Calculated properties

We ran LAK on r²SCAN geometries on an In atom (neighbours O at 2.03, 2.05, 2.15 and 2.21 Å; nearest metal Ga at 3.12 Å; 2.26 Å from the defect) at an O vacancy (charge +1; the missing O was bonded to 2 In and 1 Ga; nearest metals Ga at 1.7 Å, In at 2.3 Å, In at 2.4 Å, In at 3.1 Å and Ga at 3.5 Å) in amorphous InGaO_x (In/Ga = 3/1) (remark: a learned potential made the glass; this form is never the stable one in HSE06) and found that its spin-up minus spin-down s-electron count in the atomic PAW sphere is -0.001 electrons, its atomic p spin population (PAW sphere) is 0.001 electrons and its d spin density integrated over the atom's PAW sphere is 0.009 electrons.
We ran HSE06 on r²SCAN geometries on an In atom (neighbours O at 2.10, 2.12, 2.15 and 2.34 Å; H at 1.83 Å; nearest metal Ga at 3.02 Å; 1.83 Å from the defect) at an O vacancy with one H 2.4 Å away (charge 0; as H on metal; the missing O was bonded to 2 In and 1 Ga; the metals nearest to the vacant site are Ga at 1.7 Å, In at 2.0 Å, In at 2.6 Å, In at 3.1 Å and Ga at 3.5 Å) in amorphous InGaO_x (In/Ga = 1/2) (remark: a learned potential made the glass; this form is never the stable one in HSE06) and found that its spin-up minus spin-down s-electron count in the atomic PAW sphere is 0.004 electrons, its atomic p spin population (PAW sphere) is 0.005 electrons and its d spin density integrated over the atom's PAW sphere is 0.004 electrons.
We ran HSE06 on r²SCAN geometries on a Ga atom (neighbours O at 1.81, 1.84, 1.90 and 1.91 Å; nearest metal Ga at 2.80 Å; 4.74 Å from the defect) at an O vacancy with one H 4.1 Å away (charge 0; as H on metal; the missing O was bonded to 1 In and 2 Ga; the metals nearest to the vacant site are In at 1.7 Å, Ga at 2.3 Å, Zn at 2.3 Å, Zn at 3.8 Å and Ga at 3.8 Å) in amorphous InGaZnO4 of low density (4.75 g/cm³) (remark: a learned potential made the glass; this form is never the stable one in HSE06) and found that its spin-up minus spin-down s-electron count in the atomic PAW sphere is 0.004 electrons, its atomic p spin population (PAW sphere) is 0.005 electrons and its d spin density integrated over the atom's PAW sphere is 0.001 electrons.
When an In atom (neighbours O at 2.10, 2.15, 2.27, 2.29 and 2.38 Å; H at 2.02 Å; nearest metal In at 3.31 Å; 2.02 Å from the defect) at an O vacancy holding one H (charge 0; as H on metal; the missing O was bonded to 2 In and 2 Zn; nearest metals In at 1.6 Å, In at 2.1 Å, Zn at 2.3 Å, Zn at 3.1 Å and Zn at 3.5 Å) in amorphous In-Ga-Zn oxide (In:Ga:Zn = 5:1:6) is calculated with r2SCAN (remark: a learned potential made the glass; it may ionize in a larger cell; this form is never the stable one in HSE06), the spin-up minus spin-down s-electron count in the atomic PAW sphere is 0.001 electrons, the atomic p spin population (PAW sphere) is 0.003 electrons and the d spin density integrated over the atom's PAW sphere is 0.002 electrons.
When a Zn atom (neighbours O at 1.90, 1.95, 2.02 and 2.41 Å; nearest metal Zn at 2.74 Å; 3.15 Å from the defect) at an O vacancy with one H 2.2 Å away (charge 0; as H on metal; the missing O was bonded to 4 Zn; the metals nearest to the vacant site are Zn at 1.5 Å, Zn at 2.3 Å, Zn at 2.9 Å, Zn at 3.1 Å and Zn at 3.2 Å) in a-In–Ga–Zn–O with cation ratio In:Ga:Zn = 1:1:4 is calculated with r2SCAN (remark: a learned potential made the glass; it may ionize in a larger cell; this form is never the stable one in HSE06), the spin-up minus spin-down s-electron count in the atomic PAW sphere is 0.007 electrons, the atomic p spin population (PAW sphere) is 0.006 electrons and the d spin density integrated over the atom's PAW sphere is 0.013 electrons.
We ran r2SCAN on an H atom (neighbours Zn at 1.61 Å (which has 3 O), Zn at 1.66 Å (2 O); nearest O at 2.77 and 2.81 Å) at an O vacancy holding one H (charge 0; as H on metal; the missing O was bonded to 1 In and 2 Zn; nearest metals Zn at 1.8 Å, Zn at 1.9 Å, In at 2.7 Å, Zn at 3.2 Å and Zn at 3.7 Å) in amorphous In-Zn oxide (In:Zn = 1:1) (remark: a learned potential made the glass; this form is never the stable one in HSE06) and found that its spin-up minus spin-down s-electron count in the atomic PAW sphere is 0.008 electrons.
We ran HSE06 on r²SCAN geometries on an H atom (neighbours Ga at 1.61 Å (which has 3 O), In at 2.07 Å (5 O); nearest O at 2.57 and 2.65 Å) at an O vacancy holding one H (charge 0; as H on metal; the missing O was bonded to 1 In and 2 Ga; nearest metals Ga at 1.8 Å, In at 2.1 Å, Ga at 2.8 Å, In at 3.5 Å and Ga at 3.7 Å) in amorphous InGaO_x (In/Ga = 1/1) (remark: a learned potential made the glass; it may ionize in a larger cell; this form is never the stable one in HSE06) and found that its spin-up minus spin-down s-electron count in the atomic PAW sphere is 0.005 electrons.